When neutral Sb on the In site (Sb<sub>In</sub>) in Ca<sub>3</sub>InNSb<sub>2</sub> (Immm, #71) (35-atom cell) is calculated with OFR2, the electronic DOS in a window of about ±0.4 eV centered on the Fermi energy is 0.140 states/eV per atom.
When neutral Co on the Ga site (Co<sub>Ga</sub>) in Mn<sub>2</sub>Co<sub>3</sub>Ga intermetallic (P-3m1, #164) (36-atom cell) is calculated with HSE06 hybrid DFT, the electronic DOS in a window of about ±0.4 eV centered on the Fermi energy is 0.352 states/eV per atom, the spin polarisation in the vicinity of the Fermi level is -21.42 %, the total magnetic moment per cell is 69.52 μB and the maximum site-projected spin moment is 3.516 μB.
We ran DFT (PBEsol) on tin cobalt germanide (SnCoGe) (F-43m, #216) and found that its electronic DOS in a window of about ±0.2 eV centered on the Fermi energy is 0.529 states/eV per atom, its mean carrier speed at the Fermi energy is 5.617 10⁵ m/s, its G<sub>H</sub> is 34.95 GPa, its Hill-averaged Young's modulus is 95.64 GPa, its single-crystal elastic constant C11 is 183.8 GPa and its single-crystal elastic constant C12 is 89.48 GPa.
When the (0001) surface of Ga2PAs (R-3m) (13.0 Å film) is calculated with PET-OMAD-S (machine-learned potential), the surface energy σ is 1.08 J/m2.
When a (111)-oriented surface of cobalt metal (Co) (Fm-3m, #225) (10.0 Å film) is calculated with MEAM (force field), the surface energy σ is 1.92 J/m2. When Co (Fm-3m) is measured, the mean surface energy is 2.282 J/m² (high temperature, near melting point).
When a (11-20)-oriented surface of hafnium titanium niobium nitride (HfTiNbN<sub>3</sub>) (P3m1, #156) (4.6 Å film) is calculated with r2SCAN meta-GGA, the calculated electronic band gap is 0.00 eV.
We ran PET-OMat-S (machine-learned potential) on Ta<sub>5</sub>Mo intermetallic (C2/m, #12) and found that its G<sub>H</sub> is 41.46 GPa, its Hill-averaged Young's modulus is 116.1 GPa, its Voigt-Reuss-Hill Poisson ratio ν<sub>VRH</sub> is 0.400, its longitudinal acoustic velocity (polycrystalline average) is 4.002 km/s, its polycrystalline shear wave velocity is 1.633 km/s and its elastic Debye temperature θ<sub>D</sub> is 210.7 K.
We ran DFT (PBEsol) on a Zn-on-In substitution (Zn<sub>In</sub>) in AuInSn intermetallic (F-43m, #216) (1 in 8) (remark: doubtful) and found that its electronic DOS in a window of about ±0.4 eV centered on the Fermi energy is 0.323 states/eV per atom.